DFT-HSE06 run on BaNpO6Tm in #163 (remark: 4f levels left out) finished: computed smallest valence-to-conduction band separation at the same k-point = 3.19 eV, computed electronic band gap Eg with SOC included = 2.84 eV, computed minimum direct band gap with spin-orbit coupling = 2.86 eV
DFT-r2SCAN run on Na2PtRh2O6 in C2/m finished: V/N = 11.9 Å3/atom
DFT-r2SCAN run on B4HfNi4 in #137 finished: abs(CQ) for Ni = 7.86 MHz, max. NQR freq. (Ni) = 3.94 MHz, Vzz at the B nucleus = -0.91 ×10²¹ V/m², boron electric field gradient (EFG) asymmetry parameter = 0.04, abs(CQ) for B = 0.889 MHz, max. NQR freq. (B) = 0.445 MHz
DFT-r2SCAN run on ScCo4Ga8 in I4/mmm (remark: metallic, and in good metals electrons carry most of the heat) finished: bulk/shear modulus ratio = 1.77, longitudinal sound velocity vL = 5.31 km s⁻¹, transverse wave speed cT = 3.02 km s⁻¹, average sound velocity = 3.35 km s⁻¹, Debye characteristic temperature = 417 K, κL,min = 1.1 W/(m·K)
r²SCAN+U shifted to the HSE06 gap run on Fe7H4O24P6 in #2 finished: n∞ = 1.71, ε∞ = 2.92, RI at 589 nm = 1.73, optical anisotropy Δn in the long-wavelength limit = 0.048, birefringence at 589 nm = 0.051, Abbe value = 54
DFT-r2SCAN run on IrSrZn2 in #160 finished: ρλ figure of merit along the worst transport axis = 32.3 ×10⁻¹⁶ Ω m²
DFT-r2SCAN run on Ba2Pd2Sr3 in #12 finished: spectral reflectance R(λ) at 450 nm = 38 %, spectral reflectance R(λ) at 550 nm = 53 %, spectral reflectance R(λ) at 633 nm = 57 %, spectral reflectance R(λ) at 650 nm = 57 %
DFT-r2SCAN run on Au3Cu8Sc in #156 finished: orbital-resolved DOS at EF for Sc 3d (eV⁻¹ per Sc atom) = 0.93, orbital-resolved DOS at EF for Cu 3d (eV⁻¹ per Cu atom) = 0.099, orbital-resolved DOS at EF for Au 5d (eV⁻¹ per Au atom) = 0.067